FrRb2H3 [P-3m1] by r2SCAN+rVV10 => mean Fr Bader volume 45.1 Å^3, mean Rb Bader volume 32.1 Å^3, mean H Bader volume 20.4 Å^3